monoclinic LaPd2F8 (C2/m, #12) by r²SCAN => volume per atom 15 Å3/atom
monoclinic Nb2PdSn (P21/m, #11) by r²SCAN => abs. cross section per particle volume (small sphere in water, 400–700 nm) 13 μm²/μm³, abs. cross section per particle volume (small sphere in water, 700–1350 nm) 3.6 μm²/μm³